1. diamond cubic elemental silicon (space group No. 227), (110) facet, 7.7 Å film, hydrogen-capped: rev-vdW-DF2 ionization potential 4.9 eV
2. CaCrF4 (space group No. 140), neutral Cr-site vacancy (VCr), 24-atom cell: DFT (r2SCAN) net spin magnetic moment per cell 10 μB, maximum atom-resolved spin moment 3.747 μB
3. Cd (space group I4/mmm), (110) surface, 13.6 Å film: r2SCAN+rVV10 (remark: doubtful: it includes the strain energy of another functional's geometry) γ_surf 0.5 J m⁻² [experimental value: Cd (phase not stated): mean surface energy = 0.67 J/m² (573 K)]
4. YScInN3 (space group No. 44): MACE-MPA-0 (machine-learned potential) volume 13 Å³ per atom
5. GaAs (gallium(III) arsenide) (space group No. 194), (11-20) facet, 3.8 Å film: DFT (PBE) γ_surf 0.2 J m⁻² [experimental value: GaAs (zinc-blende, F-43m): surface energy = 0.86 J/m² ((110) face)]
6. monoclinic zirconium oxide (space group No. 14), neutral Li at an interstitial site (Li_i), 24-atom cell, Zr-rich: BLYP (remark: doubtful: it includes the strain energy of another functional's geometry) defect formation enthalpy ΔHf 1.1 eV
7. TiO2 (titania), slab cut parallel to the (100) plane, about 9 Å thick: DFT (PBEsol) EA 5.3 eV
8. SrAl2Si2 (space group No. 164), (10-11) facet, 6.5 Å film: DFT (PBEsol) γ_surf 0.7 J m⁻²
9. Ge2Si (space group No. 12), neutral Ge-site vacancy (VGe) (next to 2 Ge and 2 Si), under +0.5% of biaxial strain in the (001) plane ({311} on the underlying cubic axes), 36-atom cell: DFT (PBE) calculated E_LUMO − E_HOMO 0.000 eV
10. Hf2SnGeO8 (space group No. 71), neutral O-site vacancy (VO) (next to 2 Hf and 1 Sn), 36-atom cell, from the pure elements: DFT (r2SCAN) defect formation enthalpy ΔHf 5.0 eV
11. C15 HfFe2, neutral Fe-site vacancy (VFe), 24-atom cell: DFT (PBE) average displacement of first-nearest-neighbor atoms away from the defect site -0.029 angstrom, largest displacement of a host atom 0.031 angstrom
12. ZrTiN2O (space group No. 9), neutral Ti antisite on the Zr site (TiZr), 30-atom cell: DFT (PBEsol) calculated max. energy gap near EF 1.590 eV, calculated E_LUMO − E_HOMO 1.590 eV